DFT results

rhombohedral Cu₃Si₂ (space group R3̄m) by r2SCAN meta-GGA -> unit-cell parameter a 2.682 Å, unit-cell edge length c 29.40 Å, crystallographic density D_x 6.713 g/cm3, average nearest-neighbor distance 2.469 Å, minimum nearest-neighbour distance 2.458 Å
hexagonal GeMn₂ (space group P6₃/mmc), arsenic-on-germanium substitution (AsGe), 16.7% As-doped by optB86b-vdW -> near-Fermi-level density of states (DOS, window half-width ≈ 0.4 eV) 1.001 states/eV per atom, degree of spin polarisation around E_F -10.85 %, net magnetic moment of the simulation cell (spin only) 22.13 Bohr magnetons, largest on-site spin moment 1.997 Bohr magnetons
orthorhombic B₄Ca₂Ir₅ (space group Fmmm), neutral iridium-site vacancy (VIr) (site 1 of 3), supercell size: 44 atoms, reference: pure elements by OFR2 (remark: doubtful: it includes the strain energy of another functional's geometry) -> defect formation energy 3.05 eV
triclinic N₈Nb₃Ti₅ (space group P1̄), vanadium-on-niobium substitution (site 1 of 2), 1-in-6 replacement by r2SCAN meta-GGA -> near-Fermi-level density of states (DOS, window half-width ≈ 0.4 eV) 0.432 states/eV per atom, degree of spin polarisation around E_F 3.30 %, net magnetic moment of the simulation cell (spin only) 1.385 Bohr magnetons, largest on-site spin moment 1.580 Bohr magnetons